DFT results

[r²SCAN] calcium ruthenium oxide CaRuO₄ in #63: V/N = 13 Å^3/atom
[r²SCAN] Al₂SeS₂ in #9: V/N = 23 Å^3/atom
[GGA-PBEsol] intermetallic HfZnAl in #74: V/N = 16 Å^3/atom
[r²SCAN] intermetallic Pd₅GaAl₂ in #65: V/N = 14 Å^3/atom
[r²SCAN+rVV10] CdSb₄Se₇ in #12: V/N = 27 Å^3/atom
[GGA-PBEsol] yttrium telluride Y₂Te₅ in #63: V/N = 29 Å^3/atom
[r²SCAN+rVV10] Sc₅PTe₄ in #166: V/N = 24 Å^3/atom
[GGA-PBEsol] CuPt-ordered GaAlAs₂: V/N = 23 Å^3/atom
[HSE] LuBi₃Cu₄W₈O₃₂ in #2: V/N = 13 Å^3/atom
[r²SCAN+rVV10] LaSbS₃ in #14: V/N = 26 Å^3/atom
[GGA-PBEsol] silver mercury indium telluride AgHg₂InTe₄ in #121: V/N = 34 Å^3/atom
[r²SCAN+rVV10] magnesium mercury ruthenium selenide Mg₃Hg₁₂RuSe₁₆ in #8: V/N = 28 Å^3/atom